| compound | space group | method | calculated least direct gap [eV] |
|---|---|---|---|
| Sr12(O2)13 | P-1 | r²SCAN | 0.39 |
| K4HgAs2 | R-3m | r²SCAN | 1.15 |
| K2TlBiCl6 | P21/c | HSE06 | 3.67 |
| Cu2B3S4 | P-3m1 | PBE | 0.83 |